First-principles data

the Ca-Lu-Rh compound CaLuRh2 [Cmmm] was studied in r2SCAN meta-GGA, where its lattice parameter along the a axis equals 4.740 Å, its b lattice parameter equals 4.746 Å, its lattice parameter c equals 6.797 Å, its theoretical density equals 9.141 g cm⁻³, its nearest-neighbor distance averaged over all atoms equals 2.878 Å and its mean nearest-neighbour (NN) distance of lutetium for a coordination number of 8 equals 2.839 Å.

rubidium cadmium zinc fluoride (Rb2CdZnF6) [Fm-3m] was studied in HSE06 hybrid DFT, where its lattice parameter along the a axis equals 8.571 Å, its theoretical density equals 4.881 g cm⁻³, its nearest-neighbor distance averaged over all atoms equals 2.266 Å and its mean nearest-neighbour (NN) distance of rubidium for a coordination number of 12 equals 3.032 Å.

As measured, BaTe (Fm-3m) has a = 7 Å (cF8) and a density of 5.13 g/cm³ (298 K). rock-salt BaTe [Fm-3m] was studied in DFT (PBEsol), where its lattice parameter along the a axis equals 6.951 Å, its theoretical density equals 5.239 g cm⁻³, its nearest-neighbor distance averaged over all atoms equals 3.476 Å and its mean nearest-neighbour (NN) distance of barium for a coordination number of 6 equals 3.476 Å.

the La-Y-Ga-Al compound LaYGaAl [Amm2] was studied in r2SCAN meta-GGA, where its lattice parameter along the a axis equals 4.199 Å, its b lattice parameter equals 4.517 Å, its lattice parameter c equals 11.37 Å, its theoretical density equals 4.996 g cm⁻³ and its nearest-neighbor distance averaged over all atoms equals 2.899 Å.

the Ba-Ca-La compound Ba10CaLa [I4/mmm] was studied in DFT (PBEsol), where its lattice parameter along the a axis equals 6.626 Å, its lattice parameter c equals 29.32 Å, its theoretical density equals 4.005 g cm⁻³ and its nearest-neighbor distance averaged over all atoms equals 4.071 Å.

In the lab, Nb3Au (Pm-3n) shows a = 5.203 Å (A15, arc-melted, annealed 1 week at 1400 C). Nb3Au [Pm-3n] was studied in r2SCAN meta-GGA, where its lattice parameter along the a axis equals 5.216 Å, its theoretical density equals 11.13 g cm⁻³, its nearest-neighbor distance averaged over all atoms equals 2.685 Å, its shortest Nb–neighbor distance in the first coordination shell equals 2.608 Å and its maximum distance from Nb to its first-shell neighbors equals 3.194 Å.

Within r2SCAN meta-GGA, Pb2Sb2O4BrCl [Amm2] is found to have a lattice parameter along the a axis of 5.481 Å, a b lattice parameter of 5.667 Å, a lattice parameter c of 12.62 Å, a theoretical density of 7.095 g cm⁻³, a nearest-neighbor distance averaged over all atoms of 2.407 Å and a shortest Cl–neighbor distance in the first coordination shell of 3.166 Å.

Within r2SCAN meta-GGA, AgCuGa2Te3S [Cm] (-1.5% (001) biaxial strain) is found to have a lattice parameter along the a axis of 8.325 Å, a b lattice parameter of 8.150 Å, a lattice parameter c of 7.376 Å, a theoretical density of 5.768 g cm⁻³, a nearest-neighbor distance averaged over all atoms of 2.434 Å and a shortest Cu–neighbor distance in the first coordination shell of 2.275 Å.

Within DFT (PBEsol), titanium zirconium germanide (TiZrGe) [P4/nmm] is found to have a lattice parameter along the a axis of 3.819 Å, a lattice parameter c of 7.376 Å, a theoretical density of 6.535 g cm⁻³, a nearest-neighbor distance averaged over all atoms of 2.625 Å and a mean nearest-neighbour (NN) distance of zirconium for a coordination number of 8 of 2.781 Å.

copper titanium telluride (Cu4TiTe4) [I-42m] was studied in r2SCAN meta-GGA, where its lattice parameter along the a axis equals 5.956 Å, its lattice parameter c equals 12.06 Å, its theoretical density equals 6.308 g cm⁻³, its nearest-neighbor distance averaged over all atoms equals 2.570 Å, its shortest Cu–neighbor distance in the first coordination shell equals 2.549 Å and its maximum distance from Cu to its first-shell neighbors equals 2.852 Å.

Y3AsTe2 [P-3m1] (+1.5% (0001) biaxial strain) was studied in r2SCAN meta-GGA, where its lattice parameter along the a axis equals 4.310 Å, its lattice parameter c equals 10.50 Å, its theoretical density equals 5.868 g cm⁻³, its nearest-neighbor distance averaged over all atoms equals 2.989 Å, its shortest As–neighbor distance in the first coordination shell equals 2.895 Å and its maximum distance from As to its first-shell neighbors equals 2.895 Å.

Within r2SCAN meta-GGA, the Ag-Cu compound Ag5Cu [P-3m1] is found to have a lattice parameter along the a axis of 2.874 Å, a lattice parameter c of 13.75 Å, a theoretical density of 10.18 g cm⁻³ and a nearest-neighbor distance averaged over all atoms of 2.777 Å.

magnesium zirconium nitride (MgZrN2) [I4_1/amd] (-3% (001) biaxial strain) was studied in r2SCAN meta-GGA, where its lattice parameter along the a axis equals 4.323 Å, its lattice parameter c equals 9.492 Å, its theoretical density equals 5.375 g cm⁻³, its nearest-neighbor distance averaged over all atoms equals 2.165 Å, its shortest N–neighbor distance in the first coordination shell equals 2.165 Å and its maximum distance from N to its first-shell neighbors equals 2.503 Å.

GaAlB2P4 [Amm2] was studied in HSE06 hybrid DFT, where its lattice parameter along the a axis equals 3.483 Å, its b lattice parameter equals 6.960 Å, its lattice parameter c equals 10.37 Å, its theoretical density equals 3.201 g cm⁻³, its nearest-neighbor distance averaged over all atoms equals 2.112 Å and its shortest P–neighbor distance in the first coordination shell equals 2.048 Å.

copper molybdenum bromide (Cu2MoBr6) [R-3] (-2.4% (0001) biaxial strain) was studied in r²SCAN+D3(BJ), where its lattice parameter along the a axis equals 6.410 Å, its lattice parameter c equals 18.77 Å, its theoretical density equals 5.242 g cm⁻³, its nearest-neighbor distance averaged over all atoms equals 2.348 Å, its shortest Mo–neighbor distance in the first coordination shell equals 2.558 Å and its maximum distance from Mo to its first-shell neighbors equals 2.558 Å.

Within r2SCAN meta-GGA, TaNO [I41md] (+1.5% biaxial strain in the (001) plane) is found to have a lattice parameter along the a axis of 3.966 Å, a lattice parameter c of 10.07 Å, a theoretical density of 8.845 g cm⁻³, a nearest-neighbor distance averaged over all atoms of 1.951 Å, a shortest N–neighbor distance in the first coordination shell of 1.930 Å and a maximum distance from N to its first-shell neighbors of 2.068 Å.

Within r2SCAN meta-GGA, YZrIr2Al [I-4m2] (-1.2% uniaxial strain along [001]) is found to have a lattice parameter along the a axis of 4.151 Å, a lattice parameter c of 11.52 Å, a theoretical density of 9.901 g cm⁻³, a nearest-neighbor distance averaged over all atoms of 2.711 Å, a shortest Al–neighbor distance in the first coordination shell of 2.621 Å and a maximum distance from Al to its first-shell neighbors of 2.935 Å.

Within r2SCAN meta-GGA, Sr2AlAsO6 [Fm-3m] (uniaxial [111] strain of +2%) is found to have a lattice parameter along the a axis of 7.580 Å, a theoretical density of 5.692 g cm⁻³, a nearest-neighbor distance averaged over all atoms of 2.023 Å, a shortest Sr–neighbor distance in the first coordination shell of 2.660 Å, a maximum distance from Sr to its first-shell neighbors of 2.708 Å and an average Poisson strain of -0.279 %.

CuAg3Si2Se6 [P1] (under an applied pressure of 1.5 GPa) was studied in HSE06 hybrid DFT, where its lattice parameter along the a axis equals 6.554 Å, its b lattice parameter equals 6.968 Å, its lattice parameter c equals 6.990 Å, its theoretical density equals 5.441 g cm⁻³, its nearest-neighbor distance averaged over all atoms equals 2.352 Å and its shortest Se–neighbor distance in the first coordination shell equals 2.213 Å.

CuPbAsO4 [P-1] (+0.75% (001) biaxial strain) was studied in r2SCAN meta-GGA (remark: doubtful: a label or description may not fit the structure that was computed), where its lattice parameter along the a axis equals 4.899 Å, its b lattice parameter equals 5.882 Å, its lattice parameter c equals 7.958 Å, its theoretical density equals 6.287 g cm⁻³, its shortest As–neighbor distance in the first coordination shell equals 1.683 Å and its relative change in the (001) interplanar spacing equals -0.434 %.

Within HSE06 hybrid DFT, the Rb-Li-Bi compound Rb2LiBi [Cmcm] (+1% (001) biaxial strain) is found to have a lattice parameter along the a axis of 11.37 Å, a b lattice parameter of 9.015 Å, a lattice parameter c of 6.580 Å, a theoretical density of 3.809 g cm⁻³, a nearest-neighbor distance averaged over all atoms of 3.293 Å and a shortest Bi–neighbor distance in the first coordination shell of 2.759 Å.

Within r²SCAN+rVV10, AlB2N3 [Cm] (under an applied pressure of 8 GPa) is found to have a lattice parameter along the a axis of 5.588 Å, a b lattice parameter of 2.611 Å, a lattice parameter c of 6.881 Å, a theoretical density of 3.045 g cm⁻³, a nearest-neighbor distance averaged over all atoms of 1.524 Å and a shortest B–neighbor distance in the first coordination shell of 1.464 Å.

Within r2SCAN meta-GGA, the Ta-Nb-Cu-Al compound TaNbCu3Al3 [P4mm] is found to have a lattice parameter along the a axis of 3.845 Å, a lattice parameter c of 7.917 Å, a theoretical density of 7.738 g cm⁻³ and a nearest-neighbor distance averaged over all atoms of 2.632 Å.

Within r2SCAN meta-GGA, LaYZnGa [Imm2] is found to have a lattice parameter along the a axis of 5.196 Å, a b lattice parameter of 5.196 Å, a lattice parameter c of 7.344 Å, a theoretical density of 6.079 g cm⁻³, a nearest-neighbor distance averaged over all atoms of 3.180 Å and a mean nearest-neighbour (NN) distance of gallium for a coordination number of 8 of 3.181 Å.

Within r2SCAN meta-GGA, SnPbGe2 [Pmc21] (+1.6% biaxial strain in the (001) plane) is found to have a lattice parameter along the a axis of 4.462 Å, a b lattice parameter of 7.741 Å, a lattice parameter c of 7.191 Å, a theoretical density of 6.299 g cm⁻³, a nearest-neighbor distance averaged over all atoms of 2.702 Å and a shortest Sn–neighbor distance in the first coordination shell of 2.679 Å.

the Au-Ag compound Au2Ag3 [Immm] was studied in r2SCAN meta-GGA, where its lattice parameter along the a axis equals 2.896 Å, its b lattice parameter equals 4.129 Å, its lattice parameter c equals 14.51 Å, its theoretical density equals 13.73 g cm⁻³ and its nearest-neighbor distance averaged over all atoms equals 2.892 Å.

Within HSE06 hybrid DFT, aluminum niobium oxide (AlNbO4) [Cmmm] is found to have a lattice parameter along the a axis of 6.356 Å, a b lattice parameter of 6.489 Å, a lattice parameter c of 2.977 Å, a theoretical density of 4.974 g cm⁻³, a nearest-neighbor distance averaged over all atoms of 1.938 Å and a shortest Al–neighbor distance in the first coordination shell of 1.926 Å.

Within r2SCAN meta-GGA, Si2GeSn [Fmm2] (at 2 GPa) is found to have a lattice parameter along the a axis of 4.018 Å, a b lattice parameter of 9.595 Å, a lattice parameter c of 10.25 Å, a theoretical density of 4.162 g cm⁻³, a nearest-neighbor distance averaged over all atoms of 2.425 Å and a shortest Sn–neighbor distance in the first coordination shell of 2.567 Å.

In the lab, YB2 (P6/mmm) shows a = 3.298 Å (AlB2 type) and a density of 5.05 g/cm³ (AlB2 type, calculated from lattice parameters). Within r2SCAN meta-GGA, AlB2-type YB2 is found to have a lattice parameter along the a axis of 3.299 Å, a lattice parameter c of 3.865 Å, a theoretical density of 5.037 g cm⁻³, a nearest-neighbor distance averaged over all atoms of 2.174 Å and a mean nearest-neighbour (NN) distance of boron for a coordination number of 3 of 1.905 Å.

Experimentally, PdCu (Pm-3m) has a = 2.96 Å (β, cP2). B2 PdCu [Pm-3m] was studied in r2SCAN meta-GGA, where its lattice parameter along the a axis equals 2.984 Å, its theoretical density equals 10.62 g cm⁻³ and its nearest-neighbor distance averaged over all atoms equals 2.584 Å.

titanium copper gallium carbide (Ti4CuGaC2) [P-6m2] was studied in r2SCAN meta-GGA, where its lattice parameter along the a axis equals 3.040 Å, its lattice parameter c equals 13.25 Å, its theoretical density equals 5.461 g cm⁻³ and its nearest-neighbor distance averaged over all atoms equals 2.271 Å.

Mg2Ru2O8ClF [Cm] was studied in r2SCAN meta-GGA (remark: doubtful: two programs disagree under PBEsol), where its lattice parameter along the a axis equals 8.523 Å and its conventional unit-cell parameter β equals 114.4 °.